Simulation summary

1. MgTiNb2O8 [C2], neutral Nb vacancy (4-fold site), 24-atom cell: r2SCAN average nearest-neighbor outward relaxation at the defect site 0.422 Å, maximum host-atom displacement 0.575 Å
2. ScSrSb [I4/mmm], substitutional Zr on the Sc site, 1 in 10: PBEsol density of electronic states g(E) within roughly 0.4 eV on either side of the Fermi level 1.098 states/eV per atom
3. TiFr4Se4 [I-42m], neutral Ti vacancy, 36-atom cell: HSE06 total magnetization of the cell 4 μB, largest atomic spin magnetic moment 0.865 μB
4. Ru12Zr2Si7 [P-6], substitutional Hf on the Zr site (18-fold site), 1 in 4: HSE06 ΔE_sub 0.25 eV
5. double perovskite NbCoSr2O6 [Fm-3m], substitutional Sn on the Co site, 1 in 4: GAM (remark: doubtful: the cells may be in different spin or electronic states, so their differences needn't come from the stated change) computed widest gap in the density of states around E_F 0.597 eV
6. cadmium oxide [Pm-3n], (111) facet, 3.6 Å film: BLYP electron affinity 3.94 eV
7. AuSb [Fm-3m], (110) facet, 8.0 Å film: PBEsol work function Φ 4.73 eV
8. NiZr2Ge2 [C2/m]: PBEsol density of electronic states g(E) within roughly 0.2 eV on either side of the Fermi level 0.545 states/eV per atom, G_H 84.80 GPa, Young's modulus (Voigt–Reuss–Hill average) 215.1 GPa, ν_VRH 0.268, v_L (polycrystal) 5.867 km s⁻¹, transverse sound velocity v_t of the polycrystalline aggregate 3.301 km s⁻¹
9. neptunium nitride [Fm-3m], substitutional Hf on the Np site, 1 in 16: BEEF-vdW density of electronic states g(E) within roughly 0.4 eV on either side of the Fermi level 1.815 states/eV per atom, DOS spin polarization near E_F 68.39 %, total magnetization of the cell 47.33 μB, largest atomic spin magnetic moment 3.226 μB
10. TiK2F5 [Immm], (100) facet, 9.9 Å film: N12 largest atomic spin magnetic moment 0.928 μB
11. ZnAcAsO [P4/nmm], (101) facet, 7.6 Å film: HSE06 electron affinity 2.86 eV
12. Ba4PoI4 [C2/m], (001) facet, 10.4 Å film: r2SCAN surface energy γ 0.14 J/m²